Simulation summary

## MgP2SnS6, sheet
PBEsol results
electron affinity: 3.89 eV

## tungsten molybdenum telluride WMoTe4, sheet
PW91 results
electron affinity: 3.80 eV

## lead selenide PbSe, sheet, +1% uniaxial strain in its plane, at right angles to a shortest lattice vector, other dimensions held
LDA results
electron affinity: 3.55 eV

## tungsten molybdenum sulfide WMoS4, sheet
HSE06 results
remark: doubtful: the k-points may have missed a band edge, or a crossing of bands
electron affinity: 5.83 eV

## ZrPtSSe3, sheet
PBEsol results
remark: doubtful
electron affinity: 4.80 eV

## tungsten molybdenum selenide WMoSe4, sheet
PBE results
electron affinity: 3.74 eV

## Hf2Zr3S10, sheet
r²SCAN results
electron affinity: 5.21 eV

## CrSBr, sheet, +2.4% uniaxial strain in its plane, at right angles to a shortest lattice vector
r²SCAN results
electron affinity: 5.71 eV

## SbGaSe2Te, sheet, -0.5% biaxial strain in its plane
r²SCAN results
remark: doubtful
electron affinity: 4.23 eV

## WSeTe, sheet, +3% biaxial strain in its plane
PBE results
remark: doubtful
electron affinity: 3.67 eV

## As2Se3, sheet, on the lattice of As2S3
PBEsol results
electron affinity: 3.83 eV

## SnGeS2Se2, sheet, +2% uniaxial strain along a shortest lattice vector, other dimensions held
r²SCAN results
electron affinity: 5.73 eV

## BaGeO2, sheet
WC results
remark: doubtful: the pseudopotential, basis or grid may have caused an error
electron affinity: 0.36 eV

## TiZrHf2N4Br4, sheet, +2.25% biaxial strain in its plane
PBE results
remark: doubtful
electron affinity: 5.25 eV

## Re2WS3Se3, sheet, +2% biaxial strain in its plane
PBE results
remark: doubtful
electron affinity: 4.21 eV

## TiHf3SSe7, sheet
PBE results
electron affinity: 5.40 eV

## cadmium mercury bromide CdHgBr4, sheet, +0.8% uniaxial strain in its plane, at right angles to a shortest lattice vector
PBE+D3(BJ) results
electron affinity: 4.93 eV

## TiZr2S4Se2, sheet
WC results
electron affinity: 5.50 eV

## MoSSe, sheet, -1.5% uniaxial strain in its plane, at right angles to a shortest lattice vector
r2SCAN+rVV10 results
remark: doubtful
electron affinity: 4.34 eV

## InSbSe3, sheet
PBEsol results
remark: doubtful
electron affinity: 4.62 eV

## GeP, sheet, +1% biaxial strain in its plane
r²SCAN results
electron affinity: 4.04 eV

## Ge2PBr, sheet
HSEsol results
electron affinity: 4.12 eV

## gallium sulfide GaS, sheet, -1.2% biaxial strain in its plane
WC results
electron affinity: 3.52 eV

## LiBiCl4, sheet
HSE06@PBE results
electron affinity: 4.39 eV

## GeSe, sheet
PBEsol results
electron affinity: 3.42 eV

## tin selenide SnSe, sheet, +2.25% biaxial strain in its plane
PBE results
electron affinity: 3.51 eV

## Bi2Te2Se, sheet
PBE results
electron affinity: 3.94 eV

## P, sheet, -1.6% biaxial strain in its plane
PBE results
electron affinity: 4.23 eV

## cadmium cobalt bromide CdCoBr4, sheet, +1% biaxial strain in its plane
PBE results
electron affinity: 5.72 eV

## In3SbSe6, sheet
PBE results
remark: doubtful
electron affinity: 5.14 eV

## W2S3Se, sheet, +0.5% uniaxial strain in its plane, at right angles to a shortest lattice vector
PBEsol results
remark: doubtful
electron affinity: 3.56 eV

## Ti2Cl3Br3, sheet, +2% biaxial strain in its plane
PBEsol results
remark: doubtful
electron affinity: 5.01 eV